Simulation summary

Q: What does PBEsol give for bulk diffusion of Re in Ir (remark: the same calculation in r2SCAN missed its lab check; not relaxed in its magnetic state)?
A: The energy of the pair of substitutional Re and a vacancy on Ir sites above the most stable state of Re there is 1.86 eV.